Computed values

Compound; Space group; Functional; Result
Y2CoGaC; No. 123; DFT-r2SCAN; "Y-4d N(EF) per eV per Y atom 0.53; Co-3d N(EF) per eV per Co atom 0.74; Ga-4s N(EF) per eV per Ga atom 0.056; Ga-4p N(EF) per eV per Ga atom 0.40; C-2p N(EF) per eV per C atom 0.17"
UNbB4; P6/mmm; DFT-r2SCAN; "U-6d N(EF) per eV per U atom 0.25; U-5f N(EF) per eV per U atom 1.27; Nb-4d N(EF) per eV per Nb atom 0.43; B-2p N(EF) per eV per B atom 0.055"
ZrTiZn4; Pmmm; DFT-r2SCAN; "Zr-4d N(EF) per eV per Zr atom 1.42; Ti-3d N(EF) per eV per Ti atom 1.46; Zn-3d N(EF) per eV per Zn atom 0.020"
Nb2PtAu; No. 65; DFT-r2SCAN; "Nb-4d N(EF) per eV per Nb atom 0.74; Pt-5d N(EF) per eV per Pt atom 0.30; Au-5d N(EF) per eV per Au atom 0.15"
Fe4Pd15Cu; P4/mmm; DFT-r2SCAN; "Fe-3d N(EF) per eV per Fe atom 0.40; Pd-4d N(EF) per eV per Pd atom 0.59; Cu-3d N(EF) per eV per Cu atom 0.25"
ordered TiFeCoIn0.5Ga0.5; No. 115; DFT-r2SCAN; Ga-4p N(EF) per eV per Ga atom 0.13
ZrCoRhZn; No. 216; DFT-r2SCAN; "Zr-4d N(EF) per eV per Zr atom 0.34; Co-3d N(EF) per eV per Co atom 0.27; Rh-4d N(EF) per eV per Rh atom 0.20; Zn-3d N(EF) per eV per Zn atom 0.008"
Sc2RhCuGa4; No. 38; DFT-r2SCAN; "Sc-3d N(EF) per eV per Sc atom 0.69; Rh-4d N(EF) per eV per Rh atom 0.33; Cu-3d N(EF) per eV per Cu atom 0.081; Ga-4s N(EF) per eV per Ga atom 0.025; Ga-4p N(EF) per eV per Ga atom 0.24"